DFT results

CsCl-type CoSi in Pm-3m, spins alternating (001) planes
functional: rVV10
density of states within about 0.4 eV of the Fermi level: 0.685 states/eV per atom
largest spin moment on one atom: 0.000 μB
energy relative to the ferromagnetic start: 8.40 meV per Co atom

monoclinic SnMoS₃Se in C2/m, No. 12
functional: LDA
density of states within about 0.4 eV of the Fermi level: 0.505 states/eV per atom